Simulation summary

HSE06 on r²SCAN geometries run on rutile GeO2 (P42/mnm) with H on 3.12% of the O sites (2.2×10²¹ cm⁻³), periodic array of neutral dopants, at the undoped r2SCAN lattice, no spin-orbit coupling (remark: this method missed its lab check; dopant states pin the Fermi level, so the carrier count is an estimate) finished: computed change in the band gap on doping (between the host-like band edges) = 0.331 eV
r²SCAN run on dangling bond on an As atom bonded to two Ga atoms and one In atom close to the In0.5Ga0.5As(110)/Al2O3 interface, 1.1 Å into the In0.5Ga0.5As from interface 2, the lower (110) face of In0.5Ga0.5As against Al2O3, total charge +1, reaction: As-H + H on an anion → bare As + H2 (remark: one path at one site in one model; may include a change elsewhere in the stack; only H's modes are counted; not checked against measurements) finished: zero-point correction to the forward barrier (with hydrogen) = -0.172 eV, zero-point correction to the forward barrier (with deuterium) = -0.122 eV, zero-point correction to the reverse barrier (with hydrogen) = -0.074 eV, zero-point correction to the reverse barrier (with deuterium) = -0.053 eV, zero-point correction to the reaction energy (with hydrogen) = -0.098 eV, zero-point correction to the reaction energy (with deuterium) = -0.069 eV